Boltzmann equation in PET-MAD, on a structure that the potential relaxed and DFT didn't run on Ba2Cl2I4Sr (Pm), temperature: 300 finished: κC/(κP + κC) at 300 K (phonon BTE, ML potential) = 31 %, MLIP-BTE ratio of four-phonon to total scattering for heat-conducting modes at T = 300 K = 12 %, mean free path above which phonons carry half of the heat at 300 K (Boltzmann transport, machine-learned potential) = 7.1 nm
Boltzmann equation in PET-MAD, on a structure that the potential relaxed and DFT didn't run on CoKNi2O6 (P-31m), temperature: 300 finished: κC/(κP + κC) at 300 K (phonon BTE, ML potential) = 2 %, MLIP-BTE ratio of four-phonon to total scattering for heat-conducting modes at T = 300 K = 8 %, mean free path above which phonons carry half of the heat at 300 K (Boltzmann transport, machine-learned potential) = 41.6 nm
Boltzmann equation in PET-MAD, on a structure that the potential relaxed and DFT didn't run on Ba2CdP2 (Cmc21), temperature: 300 finished: κC/(κP + κC) at 300 K (phonon BTE, ML potential) = 5 %, MLIP-BTE ratio of four-phonon to total scattering for heat-conducting modes at T = 300 K = 10 %, mean free path above which phonons carry half of the heat at 300 K (Boltzmann transport, machine-learned potential) = 23.2 nm
Boltzmann equation in PET-OMAD, on a structure that the potential relaxed and DFT didn't run on As2PdRb2 (Cmcm), temperature: 300 finished: κC/(κP + κC) at 300 K (phonon BTE, ML potential) = 17 %, MLIP-BTE ratio of four-phonon to total scattering for heat-conducting modes at T = 300 K = 20 %, mean free path above which phonons carry half of the heat at 300 K (Boltzmann transport, machine-learned potential) = 7.2 nm
Boltzmann equation in PET-MAD, on a structure that the potential relaxed and DFT didn't run on Cu2P2Th (P-3m1), temperature: 300 finished: κC/(κP + κC) at 300 K (phonon BTE, ML potential) = 3 %, MLIP-BTE ratio of four-phonon to total scattering for heat-conducting modes at T = 300 K = 20 %, mean free path above which phonons carry half of the heat at 300 K (Boltzmann transport, machine-learned potential) = 19.7 nm
Boltzmann equation in PET-MAD, on a structure that the potential relaxed and DFT didn't run on NaZn2InTe4 (Pmn21), temperature: 300 finished: κC/(κP + κC) at 300 K (phonon BTE, ML potential) = 5 %, MLIP-BTE ratio of four-phonon to total scattering for heat-conducting modes at T = 300 K = 17 %, mean free path above which phonons carry half of the heat at 300 K (Boltzmann transport, machine-learned potential) = 31.8 nm
Boltzmann equation in PET-MAD, on a structure that the potential relaxed and DFT didn't run on NaInSnO4 (Pnma), temperature: 300 finished: κC/(κP + κC) at 300 K (phonon BTE, ML potential) = 7 %, MLIP-BTE ratio of four-phonon to total scattering for heat-conducting modes at T = 300 K = 12 %, mean free path above which phonons carry half of the heat at 300 K (Boltzmann transport, machine-learned potential) = 19.4 nm
Boltzmann equation in PET-MAD, on a structure that the potential relaxed and DFT didn't run on HgO6Sn2Sr (Pmn21), temperature: 300 finished: κC/(κP + κC) at 300 K (phonon BTE, ML potential) = 28 %, MLIP-BTE ratio of four-phonon to total scattering for heat-conducting modes at T = 300 K = 14 %, mean free path above which phonons carry half of the heat at 300 K (Boltzmann transport, machine-learned potential) = 4.0 nm
Boltzmann equation in PET-MAD, on a structure that the potential relaxed and DFT didn't run on ZrI2 (P63/mmc), temperature: 300 finished: κC/(κP + κC) at 300 K (phonon BTE, ML potential) = 0.0 %, MLIP-BTE ratio of four-phonon to total scattering for heat-conducting modes at T = 300 K = 6 %, mean free path above which phonons carry half of the heat at 300 K (Boltzmann transport, machine-learned potential) = 97.7 nm
Boltzmann equation in PET-OMat, on a structure that the potential relaxed and DFT didn't run on CuPRb2 (Cmcm), temperature: 300 finished: κC/(κP + κC) at 300 K (phonon BTE, ML potential) = 16 %, MLIP-BTE ratio of four-phonon to total scattering for heat-conducting modes at T = 300 K = 21 %, mean free path above which phonons carry half of the heat at 300 K (Boltzmann transport, machine-learned potential) = 6.1 nm
Boltzmann equation in PET-MAD, on a structure that the potential relaxed and DFT didn't run on dolomite calcium magnesium carbonate, temperature: 300 finished: κC/(κP + κC) at 300 K (phonon BTE, ML potential) = 6 %, MLIP-BTE ratio of four-phonon to total scattering for heat-conducting modes at T = 300 K = 14 %, mean free path above which phonons carry half of the heat at 300 K (Boltzmann transport, machine-learned potential) = 16.7 nm
Boltzmann equation in PET-MAD, on a structure that the potential relaxed and DFT didn't run on CuInGe2P4 (I-4), temperature: 300 finished: κC/(κP + κC) at 300 K (phonon BTE, ML potential) = 1 %, MLIP-BTE ratio of four-phonon to total scattering for heat-conducting modes at T = 300 K = 12 %, mean free path above which phonons carry half of the heat at 300 K (Boltzmann transport, machine-learned potential) = 237.2 nm
Boltzmann equation in PET-MAD, on a structure that the potential relaxed and DFT didn't run on AsBe (P21/m), temperature: 300 finished: κC/(κP + κC) at 300 K (phonon BTE, ML potential) = 0.0 %, MLIP-BTE ratio of four-phonon to total scattering for heat-conducting modes at T = 300 K = 9 %, mean free path above which phonons carry half of the heat at 300 K (Boltzmann transport, machine-learned potential) = 66.4 nm
Boltzmann equation in PET-OMat, on a structure that the potential relaxed and DFT didn't run on Cs2UO4 (I4/mmm), temperature: 300 finished: κC/(κP + κC) at 300 K (phonon BTE, ML potential) = 5 %, MLIP-BTE ratio of four-phonon to total scattering for heat-conducting modes at T = 300 K = 11 %, mean free path above which phonons carry half of the heat at 300 K (Boltzmann transport, machine-learned potential) = 11.6 nm
Boltzmann equation in PET-MAD, on a structure that the potential relaxed and DFT didn't run on K2Mg3NaSb3 (P-6), temperature: 300 finished: κC/(κP + κC) at 300 K (phonon BTE, ML potential) = 12 %, MLIP-BTE ratio of four-phonon to total scattering for heat-conducting modes at T = 300 K = 12 %, mean free path above which phonons carry half of the heat at 300 K (Boltzmann transport, machine-learned potential) = 27.2 nm, lattice contribution to the a-axis thermal conductivity at 300 K (MLFF + BTE) = 0.96 W/(m K), lattice contribution to the thermal conductivity along b at 300 K (Boltzmann transport, ML interatomic potential) = 0.96 W/(m K), c-axis κ_lat at 300 K from Boltzmann transport with a machine-learned force field = 2.32 W/(m K)
Boltzmann equation in PET-MAD, on a structure that the potential relaxed and DFT didn't run on ClLuS (Pmmn), temperature: 300 finished: κC/(κP + κC) at 300 K (phonon BTE, ML potential) = 1 %, MLIP-BTE ratio of four-phonon to total scattering for heat-conducting modes at T = 300 K = 15 %, mean free path above which phonons carry half of the heat at 300 K (Boltzmann transport, machine-learned potential) = 45.2 nm